Calculated properties

At the DFT-PBEsol level, LiNbIrTl in F-43m shows an elastic constant C44 of 83.16 GPa, a Poisson's ratio (Hill average) of 0.342, a longitudinal speed of sound in a polycrystal of 4.359 km/s, a transverse speed of sound in a polycrystal of 2.137 km/s and an elastic Debye temperature of 283.8 K.
At the MACE-MPA-0 (machine-learned potential) level, Ti4TaC4 in I4/m shows an elastic constant C44 of 146.7 GPa, a Poisson's ratio (Hill average) of 0.232, a longitudinal speed of sound in a polycrystal of 8.307 km/s, a transverse speed of sound in a polycrystal of 4.905 km/s and an elastic Debye temperature of 718.8 K.
At the SevenNet-l3i5 (machine-learned potential) level, RbCsPb2As2 in C2/m shows an elastic constant C44 of 9.06 GPa, a Poisson's ratio (Hill average) of 0.302, a longitudinal speed of sound in a polycrystal of 2.440 km/s, a transverse speed of sound in a polycrystal of 1.299 km/s and an elastic Debye temperature of 128.9 K.
At the DFT-HSE06 level, MgTiZn2 in Fm-3m shows an elastic constant C44 of 72.23 GPa, a Poisson's ratio (Hill average) of 0.258, a longitudinal speed of sound in a polycrystal of 5.397 km/s, a transverse speed of sound in a polycrystal of 3.083 km/s and an elastic Debye temperature of 403.5 K.
At the PET-OMat-S (machine-learned potential) level, CuAl2AsTe2 in I-4m2 shows an elastic constant C44 of 36.56 GPa, a Poisson's ratio (Hill average) of 0.287, a longitudinal speed of sound in a polycrystal of 4.467 km/s, a transverse speed of sound in a polycrystal of 2.443 km/s and an elastic Debye temperature of 272.4 K.
According to PET-MAD-S 1.6 (machine-learned potential), the mercury zirconium fluoride HgZrF₆ in No. 148 (remark: doubtful: it relaxed to a cell whose proportions differ from the given one's by over 8%) has an elastic constant C44 of 15.18 GPa, a Poisson's ratio (Hill average) of 0.145, a longitudinal speed of sound in a polycrystal of 2.084 km/s, a transverse speed of sound in a polycrystal of 1.343 km/s and an elastic Debye temperature of 171.9 K.
At the EAM (force field) level, Ta5Fe in P4/mmm shows an elastic constant C44 of 77.07 GPa, a Poisson's ratio (Hill average) of 0.345, a longitudinal speed of sound in a polycrystal of 3.977 km/s, a transverse speed of sound in a polycrystal of 1.933 km/s and an elastic Debye temperature of 253.2 K.
According to SevenNet-l3i5 (machine-learned potential), Zr2TiGa in P4/mmm has an elastic constant C44 of 20.11 GPa, a Poisson's ratio (Hill average) of 0.433, a longitudinal speed of sound in a polycrystal of 4.444 km/s, a transverse speed of sound in a polycrystal of 1.528 km/s and an elastic Debye temperature of 192.3 K.